| Formula | Space group | Theory | Result |
|---|---|---|---|
| monoclinic Ta$_3$InO$_9$ | P2$_1$/m, #11 | r2SCAN | Bader partial charge averaged over In sites 2.05 e; Bader partial charge averaged over Ta sites 3.05 e; Bader partial charge averaged over O sites -1.24 e |
| cubic CuPd$_{12}$Y$_4$ | Im-3m, #229 | r2SCAN | Bader partial charge averaged over Y sites 1.78 e; Bader partial charge averaged over Pd sites -0.60 e; Bader partial charge averaged over Cu sites 0.05 e |
| triclinic GaAu$_3$Cu | P-1, #2 | r2SCAN | Bader partial charge averaged over Cu sites 0.34 e; Bader partial charge averaged over Au sites -0.36 e; Bader partial charge averaged over Ga sites 0.73 e |
| Bi2CuF11 | P-1 | r2SCAN+U | Bader partial charge averaged over Bi sites 2.81 e; Bader partial charge averaged over Cu sites 1.53 e; Bader partial charge averaged over F sites -0.65 e |
| ZrAuSb2 | Amm2 | r2SCAN | Bader partial charge averaged over Zr sites 1.54 e; Bader partial charge averaged over Au sites -0.82 e; Bader partial charge averaged over Sb sites -0.36 e |
| tetragonal In$_2$Rh$_4$NiSc | P4/mmm, #123 | r2SCAN | Bader partial charge averaged over Sc sites 1.60 e; Bader partial charge averaged over Ni sites 0.25 e; Bader partial charge averaged over Rh sites -0.74 e; Bader partial charge averaged over In sites 0.56 e |
| Ca6Ag16N | Im-3m | r2SCAN | Bader partial charge averaged over Ca sites 1.41 e; Bader partial charge averaged over Ag sites -0.40 e; Bader partial charge averaged over N sites -2.11 e |
| skutterudite CoAs$_3$ | Im-3, #204 | r2SCAN | Bader partial charge averaged over Co sites 0.13 e; Bader partial charge averaged over As sites -0.04 e |
| monoclinic Au$_3$CaGe$_2$ | C2/m, #12 | r2SCAN | Bader partial charge averaged over Ca sites 1.44 e; Bader partial charge averaged over Au sites -0.57 e; Bader partial charge averaged over Ge sites 0.14 e |
| orthorhombic PbCa$_2$ | Pnma, #62 | r2SCAN | Bader partial charge averaged over Ca sites 1.32 e; Bader partial charge averaged over Pb sites -2.63 e |
| triclinic CrSbO$_2$F$_6$ | P-1, #2 | r2SCAN+U+rVV10 | Bader partial charge averaged over Cr sites 2.31 e; Bader partial charge averaged over Sb sites 3.31 e; Bader partial charge averaged over O sites -0.93 e; Bader partial charge averaged over F sites -0.63 e |
| orthorhombic Mo$_2$LaF$_{11}$ | Ibam, #72 | r2SCAN+U | Bader partial charge averaged over La sites 2.45 e; Bader partial charge averaged over Mo sites 2.69 e; Bader partial charge averaged over F sites -0.71 e |
| monoclinic HfCeF$_7$ | P2$_1$, #4 | r2SCAN+U | Bader partial charge averaged over Ce sites 2.42 e; Bader partial charge averaged over Hf sites 2.94 e; Bader partial charge averaged over F sites -0.77 e |
| tetragonal Fe$_3$Rb$_5$O$_6$ | I-42d, #122 | r2SCAN+U | Bader partial charge averaged over Rb sites 0.81 e; Bader partial charge averaged over Fe sites 1.36 e; Bader partial charge averaged over O sites -1.36 e |
| CoRh3 | Imm2 | r2SCAN | Bader partial charge averaged over Co sites 0.45 e; Bader partial charge averaged over Rh sites -0.15 e |
| La3CrC3 | Cmcm | r2SCAN | Bader partial charge averaged over La sites 1.49 e; Bader partial charge averaged over Cr sites 0.77 e; Bader partial charge averaged over C sites -1.75 e |
| monoclinic InZn$_2$Au$_6$ | C2/m, #12 | r2SCAN | Bader partial charge averaged over Au sites -0.36 e; Bader partial charge averaged over Zn sites 0.65 e; Bader partial charge averaged over In sites 0.87 e |
| PdTiF6 | R-3 | r2SCAN | Bader partial charge averaged over Pd sites 1.43 e; Bader partial charge averaged over Ti sites 2.55 e; Bader partial charge averaged over F sites -0.66 e |
| Nb5GaB2 | I4/mcm | r2SCAN | Bader partial charge averaged over Nb sites 0.82 e; Bader partial charge averaged over Ga sites -1.30 e; Bader partial charge averaged over B sites -1.39 e |
| monoclinic Ba$_2$(H$_2$PO$_3$)$_2$(C$_2$O$_4$) | C2/c, #15 | r2SCAN+rVV10 | Bader partial charge averaged over Ba sites 1.71 e; Bader partial charge averaged over H sites 0.03 e; Bader partial charge averaged over C sites 1.74 e; Bader partial charge averaged over P sites 3.66 e; Bader partial charge averaged over O sites -1.43 e |
| tetragonal SnAu$_3$Ba | P4/nmm, #129 | r2SCAN | Bader partial charge averaged over Ba sites 1.40 e; Bader partial charge averaged over Au sites -0.60 e; Bader partial charge averaged over Sn sites 0.41 e |
| NaCaPO4 | Cmcm | r2SCAN | Bader partial charge averaged over Na sites 0.89 e; Bader partial charge averaged over Ca sites 1.65 e; Bader partial charge averaged over P sites 3.86 e; Bader partial charge averaged over O sites -1.60 e |
| orthorhombic Al$_2$Ba$_3$F$_{12}$ | Pnnm, #58 | r2SCAN | Bader partial charge averaged over Ba sites 1.75 e; Bader partial charge averaged over Al sites 2.64 e; Bader partial charge averaged over F sites -0.88 e |
| hexagonal Al$_3$Ni$_2$Tm | P6/mmm, #191 | r2SCAN | Bader partial charge averaged over Tm sites 1.59 e; Bader partial charge averaged over Ni sites -2.60 e; Bader partial charge averaged over Al sites 1.20 e |
| rhombohedral Ga$_2$NiLa | R-3m, #166 | r2SCAN | Bader partial charge averaged over La sites 1.41 e; Bader partial charge averaged over Ni sites -0.64 e; Bader partial charge averaged over Ga sites -0.38 e |
| monoclinic Cs$_3$SiTe$_3$ | C2/m, #12 | r2SCAN+rVV10 | Bader partial charge averaged over Cs sites 0.76 e; Bader partial charge averaged over Si sites 0.74 e; Bader partial charge averaged over Te sites -1.01 e |
| rhombohedral SnBi$_3$Ag$_3$Se$_8$ | R-3m, #166 | r2SCAN+rVV10 | Bader partial charge averaged over Ag sites 0.41 e; Bader partial charge averaged over Bi sites 1.10 e; Bader partial charge averaged over Sn sites 1.35 e; Bader partial charge averaged over Se sites -0.73 e |
| SrAu5Si2Bi | P4/mmm | r2SCAN | Bader partial charge averaged over Sr sites 1.53 e; Bader partial charge averaged over Au sites -0.88 e; Bader partial charge averaged over Si sites 1.08 e; Bader partial charge averaged over Bi sites 0.70 e |
| monoclinic Sc$_4$GeTeSe$_2$ | P2/m, #10 | r2SCAN | Bader partial charge averaged over Sc sites 1.59 e; Bader partial charge averaged over Ge sites -1.98 e; Bader partial charge averaged over Te sites -1.37 e; Bader partial charge averaged over Se sites -1.51 e |
| monoclinic HfU$_2$K$_2$Se$_6$ | C2/m, #12 | r2SCAN+rVV10 | Bader partial charge averaged over K sites 0.81 e; Bader partial charge averaged over U sites 1.84 e; Bader partial charge averaged over Hf sites 2.07 e; Bader partial charge averaged over Se sites -1.23 e |
| rhombohedral UBi$_6$O$_{12}$ | R-3, #148 | r2SCAN | Bader partial charge averaged over Bi sites 1.94 e; Bader partial charge averaged over U sites 3.00 e; Bader partial charge averaged over O sites -1.22 e |
| CaPd6Bi6 | Immm | r2SCAN | Bader partial charge averaged over Ca sites 1.37 e; Bader partial charge averaged over Pd sites -0.38 e; Bader partial charge averaged over Bi sites 0.15 e |